First-principles data

Compound  Space group  Case  Theory  Remark  Result
MgSrBaAs$_{2}$  Cmc2$_{1}$  (100) slab, t$_{film}$ = 9.0 Å  N12-SX  -  computed bandgap 1.2 eV
TiMn2Pt3  Cmmm  -  r²SCAN+SOC  not the ground state; doubtful  DOS near E$_{F}$ (about ±0.4 eV) 0.509 states/eV per atom; maximum atom-resolved spin moment 4.001 Bohr magnetons; maximum absolute site-resolved orbital moment m$_{orb}$ 0.025 Bohr magnetons
Co5PdCu2O2  I4/mmm  -  DFT (r2SCAN)  -  formation energy per atom -0.1 eV per atom
φ-AgIn2  I4/mcm  Be substituting for In, 1 in 16  r²SCAN+SOC  -  substitutional energy 1.4 eV
CuY$_{2}$Ca  P4/mmm  -  DFT (r2SCAN)  -  length of lattice vector a 3.541 Å; lattice constant c 9.311 Å
hexagonal Sb2Te  P-3m1  Cd substituting for Sb (site 3 of 3), 1 in 24  rVV10  -  substitutional energy 0.6 eV
Sc$_{4}$ZnC$_{2}$Bi  P$\bar{6}$m2  -  DFT (PBEsol)  -  bulk modulus B$_{0}$ 87 GPa
Al$_{3}$GaN$_{3}$Sb  -  sheet  HISS  doubtful  DOS near E$_{F}$ (about ±0.4 eV) 0.083 states/eV per atom
Ni$_{4}$IrTa  F$\bar{4}$3m  -  SevenNet-l3i5 (machine-learned potential)  -  bulk modulus B$_{0}$ 273 GPa
Ag$_{4}$Ti  I4/m  -  OFR2  -  computed bandgap 0.0 eV
UAsS  I4/mmm  (100) surface, 7.6 Å film  DFT (PBEsol)  -  average nearest-neighbour interatomic distance 2.667 Å; slab thickness between the outermost nuclei 6.527 Å; shortest interatomic distance 2.525 Å
Ga$_{2}$CaO$_{4}$  Fd$\bar{3}$m  neutral H interstitial, 28-atom cell, chemical potentials of the pure elements  hybrid DFT (HSE06)  doubtful: it includes the strain energy of another functional's geometry  defect formation enthalpy ΔH$_{f}$ 2.2 eV